1. quartz (SiO2) (P3221, no. 154), complex formed by a vacancy on the O sublattice and Mg incorporated on the Si sublattice (V(O)–Mg(Si)), charge +1, spin 1/2, about C1 symmetry, nucleus: O with 1 Si at 1.57 Å and 1 Mg at 1.80 Å, 2.82 Å from the atom with the most spin: r2SCAN on HSE06 geometries (remark: HSE06, which gave the structure, may spread the hole too far) quadrupole coupling eQVzz/h of ¹⁷O -1.96 MHz, net spin on the atom (in its Voronoi cell) 0.111 electrons
2. monoclinic HfO2 (P21/c, no. 14), Co in an interstitial position (Co(i)), charge 0, spin 1/2, about C1 symmetry, nucleus: O with 1 Co at 1.98 Å and 4 Hf at 2.17 to 2.32 Å, 1.98 Å from the atom with the most spin: r2SCAN on HSE06 geometries quadrupole coupling eQVzz/h of ¹⁷O -2.64 MHz, net spin on the atom (in its Voronoi cell) -0.007 electrons